One Kr atom in vitreous LaAlO3 (at one cell's bottleneck, in a ring of 5 Al and 5 O atoms, centred 1.62 Å from the nearest atom of the undisturbed glass, closest contact Kr to O 2.56 Å) was studied in PBE0-D3(BJ) on r²SCAN+rVV10 geometries (remark: not checked against measurements; a learned potential made the glass; bonds of the glass change; a lower path may be missing), where its barrier to permeation (highest point of the easiest path through the glass, relative to the free gas) equals 4.39 eV.

One triplet O2 molecule in vitreous GeSe2 (at one cell's bottleneck, centred 2.46 Å from the nearest atom of the undisturbed glass, closest contact O to Se 2.88 Å) was studied in PBE0-D3(BJ) on r²SCAN+rVV10 geometries (remark: not checked against measurements; a learned potential made the glass; the search can miss sites where the gas takes an electron or reacts; the top is approximate, as no saddle converged), where its barrier to permeation (highest point of the easiest path through the glass, relative to the free gas) equals 0.44 eV and its barrier to diffusion (highest point of the easiest path through the glass, relative to the lowest site) equals 0.63 eV.

One Cl2 molecule in vitreous GeS2 (at one cell's bottleneck, in a ring of 9 Ge and 9 S atoms, centred 2.16 Å from the nearest atom of the undisturbed glass, closest contact Cl to S 3.08 Å) was studied in r²SCAN on r²SCAN+rVV10 geometries (remark: not checked against measurements; a learned potential made the glass; for the intact gas, which may also react with the glass; one of the path's saddles is unconfirmed, so the barrier may be too low), where its barrier to permeation (highest point of the easiest path through the glass, relative to the free gas) equals 0.65 eV and its barrier to diffusion (highest point of the easiest path through the glass, relative to the lowest site) equals 1.02 eV.

Within PBE0-D3(BJ) on r²SCAN+rVV10 geometries, one Ar atom in vitreous MgSiO3 (remark: not checked against measurements; a learned potential made the glass; in some cells a lower path may be missing, or one of the path's saddles is unconfirmed, so the barrier may be too low) is found to have a barrier to permeation (highest point of the easiest path through the glass, relative to the free gas, median over 5 cells) of 3.38 eV and a barrier to diffusion (highest point of the easiest path through the glass, relative to the lowest site, median over 5 cells) of 2.75 eV.

One triplet O2 molecule in vitreous Nb2O5 (at one cell's bottleneck, in a ring of 5 Nb and 5 O atoms, centred 2.16 Å from the nearest atom of the undisturbed glass, closest contact O to O 2.47 Å) was studied in r²SCAN+rVV10 (remark: not checked against measurements; a learned potential made the glass; the search can miss sites where the gas takes an electron or reacts), where its barrier to permeation (highest point of the easiest path through the glass, relative to the free gas) equals 1.29 eV, its barrier to diffusion (highest point of the easiest path through the glass, relative to the lowest site) equals 1.45 eV and its zero-point correction to the barrier to permeation equals 0.06 eV.

Within r²SCAN on r²SCAN+rVV10 geometries, one Ar atom in vitreous Na2Si2O5 (remark: not checked against measurements; a learned potential made the glass) is found to have a barrier to permeation (highest point of the easiest path through the glass, relative to the free gas, median over 5 cells) of 1.89 eV and a barrier to diffusion (highest point of the easiest path through the glass, relative to the lowest site, median over 5 cells) of 1.59 eV.

One H2O molecule in vitreous GeSe (at one cell's bottleneck, centred 2.62 Å from the nearest atom of the undisturbed glass, closest contact H to Se 2.33 Å) was studied in PBE0-D3(BJ) on r²SCAN+rVV10 geometries (remark: not checked against measurements; a learned potential made the glass), where its barrier to permeation (highest point of the easiest path through the glass, relative to the free gas) equals 0.06 eV and its barrier to diffusion (highest point of the easiest path through the glass, relative to the lowest site) equals 0.68 eV.

Within rev-vdW-DF2 on r²SCAN+rVV10 geometries, one NH3 molecule in amorphous As2Se3 (at one cell's bottleneck, centred 2.41 Å from the nearest atom of the undisturbed glass, closest contact H to Se 2.35 Å) (remark: not checked against measurements; a learned potential made the glass; a lower path may be missing) is found to have a barrier to permeation (highest point of the easiest path through the glass, relative to the free gas) of 0.30 eV and a barrier to diffusion (highest point of the easiest path through the glass, relative to the lowest site) of 0.79 eV.

One NO molecule in organosilicate glass (SiCOH) with CH3/Si = 1 (Si22C22O33H66 model) (at one cell's bottleneck, centred 1.61 Å from the nearest atom of the undisturbed glass, closest contact O to H 2.47 Å) was studied in r²SCAN+rVV10 (remark: not checked against measurements; the glass is a bond-switching model; the search can miss sites where the gas takes an electron or reacts; what the saddle joins is unconfirmed; a lower path may be missing; the top is approximate, as no saddle converged), where its barrier to permeation (highest point of the easiest path through the glass, relative to the free gas) equals 0.11 eV, its barrier to diffusion (highest point of the easiest path through the glass, relative to the lowest site) equals 0.39 eV and its zero-point correction to the barrier to permeation equals 0.03 eV.

Within r²SCAN on r²SCAN+rVV10 geometries, one Ar atom in amorphous MgAl2O4 (at one cell's bottleneck, in a ring of 3 Al, 3 Mg and 6 O atoms, centred 1.5 Å from the nearest atom of the undisturbed glass, closest contact Ar to Mg 2.57 Å) (remark: not checked against measurements; a learned potential made the glass; bonds of the glass change) is found to have a barrier to permeation (highest point of the easiest path through the glass, relative to the free gas) of 4.41 eV and a barrier to diffusion (highest point of the easiest path through the glass, relative to the lowest site) of 2.74 eV.

One NH3 molecule in borosilicate glass with four B to 15 Si (modelled as Si30B8O72) (at one cell's bottleneck, in a ring of 7 Si, 1 B and 8 O atoms, centred 1.77 Å from the nearest atom of the undisturbed glass, closest contact H to O 2.14 Å) was studied in rev-vdW-DF2 on r²SCAN+rVV10 geometries (remark: not checked against measurements; the glass is a bond-switching model; a lower path may be missing), where its barrier to permeation (highest point of the easiest path through the glass, relative to the free gas) equals 0.47 eV and its barrier to diffusion (highest point of the easiest path through the glass, relative to the lowest site) equals 1.67 eV.

Within rev-vdW-DF2 on r²SCAN+rVV10 geometries, one H2 molecule in vitreous GeO2 (remark: not checked against measurements; a learned potential made the glass; in some cells one of the path's saddles is unconfirmed, so the barrier may be too low, or the top is approximate, as no saddle converged) is found to have a barrier to permeation (highest point of the easiest path through the glass, relative to the free gas, median over 5 cells) of 0.28 eV and a barrier to diffusion (highest point of the easiest path through the glass, relative to the lowest site, median over 5 cells) of 0.41 eV.

One Ne atom in vitreous Al3O3N was studied in r²SCAN+rVV10 (remark: not checked against measurements; a learned potential made the glass; in some cells the top is approximate, as no saddle converged, or what the saddle joins is unconfirmed, or the barrier is only a lower bound for its path), where its barrier to permeation (highest point of the easiest path through the glass, relative to the free gas, median over 5 cells) equals 2.96 eV, its barrier to permeation with zero-point energy (highest point of the easiest path through the glass, relative to the free gas, median over 5 cells) equals 3.01 eV, its barrier to diffusion (highest point of the easiest path through the glass, relative to the lowest site, median over 5 cells) equals 2.42 eV and its barrier to diffusion with zero-point energy (highest point of the easiest path through the glass, relative to the lowest site, median over 5 cells) equals 2.43 eV.

Within rev-vdW-DF2 on r²SCAN+rVV10 geometries, one H2 molecule in vitreous In2O3 (at one cell's bottleneck, in a ring of 4 In and 4 O atoms, centred 1.81 Å from the nearest atom of the undisturbed glass, closest contact H to O 1.89 Å) (remark: not checked against measurements; a learned potential made the glass; bonds of the glass change; for the intact gas, which may also react with the glass) is found to have a barrier to permeation (highest point of the easiest path through the glass, relative to the free gas) of 1.66 eV and a barrier to diffusion (highest point of the easiest path through the glass, relative to the lowest site) of 1.02 eV.

One Kr atom in vitreous Ga2O3 (at one cell's bottleneck, in a ring of 6 Ga and 6 O atoms, centred 1.23 Å from the nearest atom of the undisturbed glass, closest contact Kr to O 2.53 Å) was studied in PBE0-D3(BJ) on r²SCAN+rVV10 geometries (remark: not checked against measurements; a learned potential made the glass; bonds of the glass change; a lower path may be missing), where its barrier to permeation (highest point of the easiest path through the glass, relative to the free gas) equals 5.56 eV and its barrier to diffusion (highest point of the easiest path through the glass, relative to the lowest site) equals 4.03 eV.